Pa3Pt (Pnma) was studied in r2SCAN meta-GGA, where its magnetic moment per atom equals 0.00 μ_B/atom. Within r2SCAN meta-GGA, Be2Si2C3 (No. 137) is found to have a magnetic moment per atom of 0.00 μ_B/atom. Within HSE06 hybrid DFT, RaHf3V8O24 (No. 2) (remark: the magnetic order is undecided) is found to have a magnetic moment per atom of 0.17 μ_B/atom. Within r2SCAN meta-GGA, TlGa9(OH)10F20 (P-1) is found to have a magnetic moment per atom of 0.00 μ_B/atom. Within r2SCAN meta-GGA, ScWC2 (No. 62) is found to have a magnetic moment per atom of 0.00 μ_B/atom. Mg2Ti5C2N5 (Immm) was studied in r2SCAN meta-GGA, where its magnetic moment per atom equals 0.00 μ_B/atom. Within HSE06 hybrid DFT, Li2CaSiS4 (No. 121) is found to have a magnetic moment per atom of 0.00 μ_B/atom. β-Rb2C2O4 was studied in r2SCAN meta-GGA, where its magnetic moment per atom equals 0.00 μ_B/atom. Cd5(SH)2S3BrCl (No. 31) was studied in HSE06+D3, where its magnetic moment per atom equals 0.00 μ_B/atom. Within r2SCAN+rVV10, CaPbCdF6 (No. 156) is found to have a magnetic moment per atom of 0.00 μ_B/atom. Within DFT-LDA, L12 YAl3 is found to have a magnetic moment per atom of 0.00 μ_B/atom. Within r2SCAN meta-GGA, NaZr3C2O2 (R-3m) is found to have a magnetic moment per atom of 0.00 μ_B/atom. Be4PoTe3 (I-42m) was studied in r2SCAN+rVV10, where its magnetic moment per atom equals 0.00 μ_B/atom. Within r2SCAN+rVV10, Ba4Bi2S7 (R-3m) is found to have a magnetic moment per atom of 0.00 μ_B/atom. Within r2SCAN meta-GGA, Sr2Sb2O7 (No. 227) is found to have a magnetic moment per atom of 0.00 μ_B/atom. Within r2SCAN meta-GGA, RbReO3S (P21/c) is found to have a magnetic moment per atom of 0.00 μ_B/atom.